r2SCAN+rVV10 gives WTl2O6 (space group Pbcn, No. 60) a net magnetization of 0.00 μB per atom.
r2SCANh gives MgLa2SiO6 (space group R-3, No. 148) a heat of formation of -3.47 eV per atom.
r2SCAN meta-GGA gives the (100) surface of Ni3Se4 (space group Fd-3m) a surface energy of 0.52 J/m^2.
r2SCAN+rVV10 predicts that Ti2PdS4 (space group C2/m, No. 12) has a heat of formation of -1.33 eV per atom.